Calculations on HP1-SiS2 (-3.6% strain applied along the [001] axis) with HSE06+D3 yield a calculated band gap of 4.4 eV.
Calculations on fluorite AmO2 with HSE12 (remark: doubtful) yield a calculated band gap of 0.0 eV.
With optPBE-vdW, we obtain for C3Te2 in Cmce (at 4 gigapascals) a calculated band gap of 0.0 eV.
Calculations on Cu2Ag7 in P-31m with AM05 yield a calculated band gap of 0.0 eV.
Calculations on CO2 in P42/mnm (at 1 GPa) with HSE06+D3 yield a calculated band gap of 8.4 eV.
Calculations on ordered In0.5Sc0.5N in P3m1 with r2SCAN meta-GGA yield a calculated band gap of 1.1 eV.
With HSE12s, we obtain for Hg4P2BrCl in I-4 a calculated band gap of 1.6 eV.
Calculations on chalcopyrite CuTlTe2 (sheared by +2.25% between the [100] and [001] axes) with r2SCAN meta-GGA yield a calculated band gap of 0.0 eV. When unstrained CuTlTe2 (phase not stated) is measured, the band gap is 0.9 eV.